| Crystal | Symmetry | Functional | Result |
|---|---|---|---|
| Ag2TlICl2 | P21/m | r2SCAN+rVV10 shifted to the HSE06 gap | index of refraction for b-polarized light (589 nm) 2.22; refractive index at 34° from [001] at a wavelength of 589 nm 2.23; RI at 589 nm (vibration direction 16° from a) 2.31 |
| Ag3GeO4 | P-43n | r²SCAN | reflection dip wavelength λ_dip 570 nm; reflectivity at the dip wavelength 12 % |
| Rh6PtCu | C2/m | r²SCAN | electronic density of states at the Fermi level N(EF) 1.17 per eV per atom |
| MnTi3S6 | P-31c | HSE06 | calculated bandgap energy 0.21 eV |
| alpha-trimagnesium dibismuthide | P-3m1 | r2SCAN+rVV10 | nearest-neighbour Mg–Bi distance 2.90 Å |
| NbFeNiO4F2 | Pm | r2SCAN+U | electron density-of-states effective mass 13 m_0; Nc at 300 K 1.1e+21 cm⁻³; spacing of the two lowest conduction bands in the spin channel of the CBM 0.01 eV; valence-band hole effective mass 14 m_0; hole DOS mass mdh 11 m_0; VB effective density of states at 300 K 9e+20 cm⁻³ |
| Ni9Nb2Mg | P4/mmm | r²SCAN | product of resistivity and electron mean free path along the least favourable axis 68.0 ×10⁻¹⁶ Ω m² |
| AgSb3 | R-3m | r2SCAN+rVV10 | interband imaginary permittivity ε″ at 3 eV 6.9; interband imaginary permittivity ε″ at 5 eV 2.7 |
| In3Ti4 | P6/mmm | r²SCAN | reflectance at a wavelength of 450 nm 44 %; reflectance at a wavelength of 550 nm 52 %; reflectance at a wavelength of 633 nm 52 %; reflectance at a wavelength of 650 nm 52 % |
| In2Ir2CoFeTi2 | P-4m2 | r²SCAN | highest spin moment in any atom-centred sphere 2.59 Bohr magnetons |
| Ir6Nb7 | R-3m | r²SCAN | atomic volume 16.5 Å3/atom |
| Pb2AgCs3Br9 | P-3m1 | r2SCAN+rVV10 | enthalpy of formation -1.33 eV per atom |
| YMgIr | Pnma | r²SCAN | product of resistivity and electron mean free path along the least favourable axis 24.7 ×10⁻¹⁶ Ω m² |
| Zr3Sc5 | Pmn21 | r²SCAN | enthalpy of formation 0.01 eV per atom |
| NiLi2Cs2F6 | C2/m | r2SCAN+U | absolute difference between majority- and minority-spin VBM energies 0.13 eV; onset of opposite-spin states above the bottom of the conduction band 1.94 eV |
| C18H14F4I2N4 | C2/m | r2SCAN+rVV10 shifted to the HSE06 gap | refractive index at 36° from [001] at a wavelength of 589 nm 1.58; RI at 589 nm (vibration direction 25° from a) 1.96; index of refraction for b-polarized light (589 nm) 2.09 |